| crystal | system | theory | remark | result |
|---|---|---|---|---|
| the gas-phase reaction BEt3 + HF → BEt2F + C2H6 | - | ωB97M(2)//PBE0-D3(BJ) | not checked against measurements; the barrier from the reactants' complex may be much higher | one-step activation enthalpy at 298 K relative to the separated reactants 77.2 kJ mol⁻¹ |
| gas-phase abstraction Ir(MeCp)(chd) + NH2 → Ir(cyclo[C(CH2)CHCHCHCH])(chd) + NH3 | chd: 1,3-cyclohexadiene | PBE0-D3(BJ)//ωB97X-D3(BJ) | the same calculation in ωB97M-V missed its lab check on activation energies | enthalpy barrier at 298 K with respect to the free reactants on the doublet potential energy surface 9.2 kJ mol⁻¹ |
| gas-phase reaction Ni(MeCp)2 + HF → Ni(MeCp)F + MeCpH | - | ωB97M(2)//PBE0-D3(BJ) | not checked against measurements; far from the other functionals; the barrier from the reactants' complex may be much higher | one-step activation enthalpy at 298 K relative to the separated reactants 93.9 kJ mol⁻¹ |
| gas-phase reaction HfMe4 + NH3 → HfMe3(NH2) + CH4 | - | ωB97M-V//PBE0-D3(BJ) | not checked against measurements; the barrier from the reactants' complex may be much higher | one-step activation enthalpy at 298 K relative to the separated reactants 34.3 kJ mol⁻¹; GTS − ΣG(separated reactants) at 298 K and 1 bar, one step 77 kJ mol⁻¹; GTS − ΣG(separated reactants) at 500 K and 1 bar, one step 105 kJ mol⁻¹; GTS − ΣG(separated reactants) at 700 K and 1 bar, one step 131 kJ mol⁻¹ |
| gas-phase reaction Sn(OEt)4 + NH3 → Sn(NH2)(OEt)3 + EtOH | - | ωB97M-V//PBE0-D3(BJ) | not checked against measurements; the saddle lies below the separated products; the barrier from the reactants' complex may be much higher | one-step activation enthalpy at 298 K relative to the separated reactants 7.2 kJ mol⁻¹; GTS − ΣG(separated reactants) at 298 K and 1 bar, one step 56 kJ mol⁻¹; GTS − ΣG(separated reactants) at 500 K and 1 bar, one step 87 kJ mol⁻¹; GTS − ΣG(separated reactants) at 700 K and 1 bar, one step 118 kJ mol⁻¹ |
| gas-phase reaction Al(iPr-amd)Cl2 → Al(CH3)Cl2 + CH3CH(CH3)NC(CH3)NCHCH3 | iPr-amd: N,N'-diisopropylacetamidinate | optB88-vdW//PBE0-D3(BJ) | the same calculation in ωB97M-V missed its lab check on main-group barriers; the saddle lies below the separated products; a bond opens before this saddle, over an unknown barrier | activation enthalpy at 298 K (one step) 231.3 kJ mol⁻¹ |
| gas-phase reaction Hf(CH3)2Cp2 + SiH3NHSiH3 → Hf(N(SiH3)2)(CH3)Cp2 + CH4 | second reactant: a molecular model of an imide bridge; surface modeled: silicon nitride | ωB97M-V//ωB97X-D3(BJ) | not checked against measurements | ΔH‡(298 K) relative to separated reactants on the singlet surface 55.0 kJ mol⁻¹ |
| gas-phase formation of CrO2(HCOO)Cl and HCl from CrO2Cl2 and HCOOH by protonolysis | - | PW6B95-D3(BJ)//ωB97X-D3(BJ) | the same calculation in ωB97M-V missed its lab check on activation energies | ΔH‡(298 K) relative to separated reactants on the singlet surface 61.6 kJ mol⁻¹ |
| gas-phase reaction InMe2(OtBu) → InMe2(OH) + Me2C=CH2 | - | ωB97M-V//PBE0-D3(BJ) | not checked against measurements | enthalpy of activation at 298 K (one step) 249.2 kJ mol⁻¹; single-step Gibbs free energy barrier at 298 K and 1 bar 246 kJ mol⁻¹; single-step Gibbs free energy barrier at 500 K and 1 bar 244 kJ mol⁻¹; single-step Gibbs free energy barrier at 700 K and 1 bar 242 kJ mol⁻¹ |
| the gas-phase reaction CH3N(CH3)CH2CH2NCH2 → HN(CH3)2 + CH2CHNCH2 | - | PBE0-D3(BJ) | the same calculation in ωB97M-V missed its lab check on main-group barriers | activation enthalpy at 298 K (one step) 210.6 kJ mol⁻¹; transition-state entropy relative to reactants at 298 K and 1 bar, one step -5 J/(mol K) |
| gas-phase reaction Al(NMe2)3 + NH3 → Al(NH2)(NMe2)2 + HNMe2 | - | ωB97M(2)//PBE0-D3(BJ) | not checked against measurements; the saddle lies below the separated products; the reactants first form a complex; the barrier from the reactants' complex may be much higher | one-step activation enthalpy at 298 K relative to the separated reactants -21.5 kJ mol⁻¹ |
| the gas-phase reaction SbH2(NHtBu) → SbH2(NH2) + Me2C=CH2 | - | r2SCAN-D4//PBE0-D3(BJ) | not checked against measurements | enthalpy of activation at 298 K (one step) 247.9 kJ mol⁻¹ |
| the gas-phase reaction MoOCl4 + HF → MoOFCl3 + HCl | - | ωB97M-V//PBE0-D3(BJ) | not checked against measurements; the barrier from the reactants' complex may be much higher | one-step activation enthalpy at 298 K relative to the separated reactants 23.8 kJ mol⁻¹; GTS − ΣG(separated reactants) at 298 K and 1 bar, one step 66 kJ mol⁻¹; GTS − ΣG(separated reactants) at 500 K and 1 bar, one step 95 kJ mol⁻¹; GTS − ΣG(separated reactants) at 700 K and 1 bar, one step 124 kJ mol⁻¹ |
| the gas-phase addition RuO4 + CH3OH → RuO3(CH3O)(OH) | - | PBE0-D3(BJ)//ωB97X-D3(BJ) | not checked against measurements | ΔH‡(298 K) relative to separated reactants on the singlet surface 105.2 kJ mol⁻¹ |
| gas-phase reaction Si3H8 + NH3 → SiH(SiH3)2(NH2) + H2 | - | ωB97M(2)//PBE0-D3(BJ) | not checked against measurements; the barrier from the reactants' complex may be much higher | one-step activation enthalpy at 298 K relative to the separated reactants 159.5 kJ mol⁻¹ |
| metathesis reaction MoO2F2 + Zn(C2H5)2 → MoO2(C2H5)F + Zn(C2H5)F in the gas phase | - | r2SCAN-D4//ωB97X-D3(BJ) | not checked against measurements; the saddle lies below the separated products; a lower saddle may exist | ΔH‡(298 K) relative to separated reactants on the singlet surface -15.0 kJ mol⁻¹ |
| gas-phase reaction Hf(NEtMe)4 + NH3 → Hf(NH2)(NEtMe)3 + HNEtMe | - | PBE0-D3(BJ) | not checked against measurements; the saddle lies below the separated products; the barrier from the reactants' complex may be much higher | one-step activation enthalpy at 298 K relative to the separated reactants 3.9 kJ mol⁻¹; Eyring activation entropy of one step at 298 K and 1 bar, with separated reactants as reference -166 J/(mol K) |
| gas-phase reaction Bi(NiPr2)3 → BiH(NiPr2)2 + iPrN=CMe2 | - | ωB97M-V//PBE0-D3(BJ) | not checked against measurements | enthalpy of activation at 298 K (one step) 186.5 kJ mol⁻¹; single-step Gibbs free energy barrier at 298 K and 1 bar 186 kJ mol⁻¹; single-step Gibbs free energy barrier at 500 K and 1 bar 186 kJ mol⁻¹; single-step Gibbs free energy barrier at 700 K and 1 bar 187 kJ mol⁻¹ |
| gas-phase reaction Ge(OEt)4 + H2S → Ge(OEt)3(SH) + EtOH | - | ωB97M(2)//PBE0-D3(BJ) | not checked against measurements; the barrier from the reactants' complex may be much higher | one-step activation enthalpy at 298 K relative to the separated reactants 76.2 kJ mol⁻¹ |
| gas-phase reaction AlCl2(NMe2) → AlHCl2 + MeN=CH2 | - | ωB97M-V//PBE0-D3(BJ) | not checked against measurements; the saddle lies below the separated products | enthalpy of activation at 298 K (one step) 164.9 kJ mol⁻¹; single-step Gibbs free energy barrier at 298 K and 1 bar 164 kJ mol⁻¹; single-step Gibbs free energy barrier at 500 K and 1 bar 163 kJ mol⁻¹; single-step Gibbs free energy barrier at 700 K and 1 bar 163 kJ mol⁻¹ |
| gas-phase reaction Sc(MeCp)3 + NH3 → Sc(MeCp)2(NH2) + MeCpH | - | ωB97M-V//PBE0-D3(BJ) | not checked against measurements; the barrier from the reactants' complex may be much higher | one-step activation enthalpy at 298 K relative to the separated reactants 24.9 kJ mol⁻¹; GTS − ΣG(separated reactants) at 298 K and 1 bar, one step 69 kJ mol⁻¹; GTS − ΣG(separated reactants) at 500 K and 1 bar, one step 99 kJ mol⁻¹; GTS − ΣG(separated reactants) at 700 K and 1 bar, one step 129 kJ mol⁻¹ |
| the gas-phase abstraction AlH(CH3)2 + H → AlH(CH2)(CH3) + H2 | - | r2SCAN-D4//ωB97X-D3(BJ) | the same calculation in ωB97M-V missed its lab check on activation energies | enthalpy barrier at 298 K with respect to the free reactants on the doublet potential energy surface 0.1 kJ mol⁻¹ |
| gas-phase reaction Ga(NHMe)3 → GaH(NHMe)2 + HN=CH2 | - | r2SCAN-D4//PBE0-D3(BJ) | not checked against measurements | enthalpy of activation at 298 K (one step) 178.8 kJ mol⁻¹ |
| the gas-phase protolysis SiH3N(CH3)2 + HCOOH → SiH3OCHO + HN(CH3)2 | - | ωB97M-V//ωB97X-D3(BJ) | this method missed its lab check on activation energies | ΔH‡(298 K) relative to separated reactants on the singlet surface -29.5 kJ mol⁻¹ |
| the gas-phase reaction V(NtBu)(OiPr)3 → V(NtBu)(OH)(OiPr)2 + propene | - | r2SCAN-D4//PBE0-D3(BJ) | not checked against measurements | enthalpy of activation at 298 K (one step) 231.1 kJ mol⁻¹ |
| the gas-phase reaction Al(CH3CH(CH2)CH3)2(iPr-amd) → Al(CH3CH(CH2)CH3)(iPr-amd)(CH3) + CH3CHCH2 | iPr-amd: N,N'-diisopropylacetamidinate | r2SCAN-D4//PBE0-D3(BJ) | the same calculation in ωB97M-V missed its lab check on main-group barriers | activation enthalpy at 298 K (one step) 214.1 kJ mol⁻¹ |
| gas-phase reaction In(iBu)3 → InH(iBu)2 + Me2C=CH2 | - | CCSD(T)//PBE0-D3(BJ) | not checked against measurements | enthalpy of activation at 298 K (one step) 125.9 kJ mol⁻¹ |
| gas-phase reaction SiH(NMe2)3 + HF → SiHF(NMe2)2 + HNMe2 | - | CCSD(T)//PBE0-D3(BJ) | not checked against measurements; the barrier from the reactants' complex may be much higher | one-step activation enthalpy at 298 K relative to the separated reactants 9.6 kJ mol⁻¹ |
| gas-phase reaction Ti(nBu)Cl3 → TiHCl3 + C4H8 | C4H8: 1-butene | r2SCAN-D4//PBE0-D3(BJ) | not checked against measurements; the saddle lies below the separated products | enthalpy of activation at 298 K (one step) 127.3 kJ mol⁻¹ |
| gas-phase reaction Ir(EtCp)(chd) + NH3 → Ir(NH2)(chd) + EtCpH | chd: 1,3-cyclohexadiene | PBE0-D3(BJ) | not checked against measurements; the saddle lies below the separated products; the barrier from the reactants' complex may be much higher | one-step activation enthalpy at 298 K relative to the separated reactants 150.0 kJ mol⁻¹; Eyring activation entropy of one step at 298 K and 1 bar, with separated reactants as reference -152 J/(mol K) |
| gas-phase reaction Nb(NMe2)5 + HF → NbF(NMe2)4 + HNMe2 | - | PBE0-D3(BJ) | not checked against measurements; the reactants first form a complex; the barrier from the reactants' complex may be much higher | one-step activation enthalpy at 298 K relative to the separated reactants -47.7 kJ mol⁻¹; Eyring activation entropy of one step at 298 K and 1 bar, with separated reactants as reference -137 J/(mol K) |
| vapor-phase conversion of TiF4 to Ti(CH3N(CH3)NH)F3 by protonolysis with (CH3)2NNH2 (byproduct HF) | - | r2SCAN-D4//ωB97X-D3(BJ) | the same calculation in ωB97M-V missed its lab check on activation energies; the saddle lies below the separated products | ΔH‡(298 K) relative to separated reactants on the singlet surface 13.9 kJ mol⁻¹ |